| Compound | Space group | Case | Functional | Result |
|---|---|---|---|---|
| CH3Br | P21/c | on the lattice of CH3Cl | HSE06+D3(BJ) | computed direct band gap 5.878 eV; m_h* (harmonic average over directions) 2.473 m_0 |
| monoclinic Mo₂As₃ | No. 12 | [001] axis strained uniaxially by +1% | GGA-PBEsol | volume per atom 17.0 Å³ per atom |